First-principles data

| Formula | Method | Remark | σ(ΔE) over sites per H for vacancy filling from H2(g), q_empty = 0, q_filled = +1, EF = E_CBM [eV] | σ(ΔE) over sites per H for vacancy filling from H2(g), q_empty = +2, q_filled = +1, EF = E_CBM [eV] |
|---|---|---|---|---|
| an O vacancy holding one H in amorphous InGaZnO4 (cooled at 3 K/ps) | HISS | a learned potential made the glass; not checked against measurements | 0.41 | 0.69 |